Computed values

1. Co2AlSi2 [P-3m1]: the RPA on formation and cohesion (on PBEsol's orbitals) (remark: from ferromagnetic hcp Co) formation energy by the RPA -0.42 eV per atom
2. LaB2N3(001) surface [C2221]: r2SCAN+rVV10 ionization energy 2.2 eV
3. Mn7Al10Pb2 [P4/nmm]: DFT-r2SCAN (remark: the magnetic order is undecided) largest atomic moment 3.14 μB, magnetisation 0.00 T, size of the spin polarisation at Fermi level 0.0 %, lead of parallel spins over the best other order -32 meV per magnetic atom
4. MgPt2Au(001) surface [P2/m]: DFT-r2SCAN surface energy 1.0 J/m2